Within r²SCAN+U, BaCoNa<sub>2</sub>O<sub>8</sub>V<sub>2</sub> in P-3 is found to have a spontaneous magnetization of 0.19 T. Within r2SCAN, Ga<sub>3</sub>Nb<sub>5</sub> in I4/mcm is found to have a B<sub>0</sub> of 176 GPa. Within r²SCAN+rVV10, Ba<sub>5</sub>La<sub>3</sub>S<sub>8</sub> in R-3m is found to have a L* value of 29, an a* of 8, a CIE 1976 b* coordinate of -13 and a C* (CIELAB color) of 16. AuIr<sub>2</sub>Sc<sub>3</sub> in P4/mmm was studied in r2SCAN, where its R at λ = 450 nm equals 33 %, its R at λ = 550 nm equals 46 %, its R at λ = 633 nm equals 59 % and its R at λ = 650 nm equals 61 %. chalcopyrite silver gallium ditelluride was studied in r²SCAN+rVV10, where its centre of gravity of the occupied Te 5s states with respect to the top of the valence band equals -11.46 eV, its Te 5p PDOS per atom integrated over occupied states equals 4.4 and its centre of gravity of the occupied Te 5p states with respect to the top of the valence band equals -2.83 eV. Within HSE06, GaNpO<sub>6</sub>Y in P-31c is found to have a calculated smallest direct band-gap energy E<sub>g</sub>,dir of 3.78 eV. Ge<sub>3</sub>Te<sub>4</sub> in C2/m was studied in r²SCAN+rVV10, where its Ge 4s PDOS per atom integrated over occupied states equals 1.7, its occupied Ge 4s band centre relative to E<sub>F</sub> equals -7.78 eV, its Ge 4p PDOS per atom integrated over occupied states equals 2.3, its Te 5s PDOS per atom integrated over occupied states equals 1.8, its occupied Te 5s band centre relative to E<sub>F</sub> equals -11.10 eV and its Te 5p PDOS per atom integrated over occupied states equals 4.1. Al<sub>14</sub>Ca<sub>13</sub> in C2/m was studied in r2SCAN, where its C<sub>46</sub> equals 3.8 GPa. Within HSE06, Ag<sub>3</sub>Cl<sub>2</sub>F<sub>6</sub>Os in C2/m is found to have a calculated electronic band gap of 2.04 eV. CoGaMgRh in F-43m was studied in r2SCAN, where its B<sub>0</sub> equals 137 GPa. Within HSE06, Cr<sub>2</sub>O<sub>8</sub>SrZn in R-3 is found to have a calculated electronic band gap of 4.05 eV. LiSrTeBr in R-3m was studied in r²SCAN+SOC, where its valence-band spin splitting equals 0.00 meV, its valence-band spin-splitting coefficient α equals 0.00 eV Å, its conduction-band spin splitting equals 0.00 meV and its spin-splitting parameter α of the conduction band equals 0.00 eV Å.